Calculated properties

Compound	Case	Functional	Calculated pre-reaction bandgap of the thin slab with surface states included [eV]	top of the slab's occupied states referenced to vacuum before the step [eV]	Vacuum-aligned lowest empty level of the slab before the surface reaction [eV]	Calculated energy gap of the reacted thin slab including surface states once any gaseous product has left [eV]	Post-reaction HOMO level of the slab relative to E$_{vac}$ (any gaseous by-product removed) [eV]	E$_{LUMO}$ − E$_{vac}$ of the slab after reaction, with any gaseous byproduct removed [eV]
SiO$_{2}$(101) (α-cristobalite, 4.9 single silanols/nm²)	reaction O-H* + GeCl4 + H2O → O-GeCl3* + HCl + H2O (first ligand exchange), periodic cell with a 1.63 nm² cross section	HSE06-D3(BJ)//r²SCAN+rVV10	7.75	-9.19	-1.44	6.15	-8.93	-2.79